- TaHfWMo in F-43m: HISS electronic DOS in a window of about ±0.2 eV centered on the Fermi energy 0.962 states/eV per atom, mean Fermi speed 6.310 10⁵ m/s
- Na2SeI4 in I4/mmm: optB88-vdW (remark: doubtful) me* 0.38 mₑ